| formula | space group | theory | average of the 4 shortest interatomic distances from the Mg site [angstrom] |
|---|---|---|---|
| AgMgInSe3 | Cm | r2SCAN | 2.574 |